Simulation summary

| Formula | Symmetry | System | Functional | Remark | Result | observed |
|---|---|---|---|---|---|---|
| SiTe2 | I-42d | at 6 GPa | HSE | - | computed band gap 0.56 eV | - |
| Ba3In2P4 | C2/c | - | GGA-PBEsol | - | volume 29.2 Å³ per atom | - |
| Hf2Ti2IrCu | P4/mmm | -2.4% biaxial strain in the (001) plane | r²SCAN+SOC | - | volume 16.5 Å³ per atom | - |
| ordered Ba0.5Sr0.5Ga3Al0.5In0.5 | Imm2 | +2% biaxial strain in the (010) plane | PET-MAD-S 1.6 (machine-learned potential) | - | volume 23.5 Å³ per atom | - |
| Fe7InAl4 | P-3m1 | - | r²SCAN | - | computed band gap 0.00 eV | - |
| H8Sn | I-4m2 | at 1 GPa | r²SCAN+D3(BJ) | doubtful | hole mass (harmonic mean over directions) 1.595 m_e | - |
| ScSb2O4Cl | P4/mmm | - | LAK | - | computed band gap 1.75 eV | - |
| As2NiSrTi | C2 | - | r²SCAN | - | volume 20.4 Å³ per atom | - |
| AgBa2GaO4 | P4/mmm | - | r²SCAN | - | computed smallest direct gap 1.971 eV | - |
| YRh2Zn3 | P6/mmm | - | r²SCAN+rVV10 | - | density of states within about 0.2 eV of the Fermi level 0.522 states/eV per atom | - |
| wurtz-stannite Cu2MgS4Si | - | - | r²SCAN | - | electron effective mass 0.27 electron masses | - |
| L12 FePd3 | - | spins alternating (111) planes | MS1 | - | density of states within about 0.4 eV of the Fermi level 0.901 states/eV per atom; largest spin moment on one atom 3.567 μB; energy relative to the ferromagnetic start 171.9 meV per Fe atom | FePd3 (Pm-3m): ordered moment 3 μB (for Fe, atomically ordered, neutron diffraction) |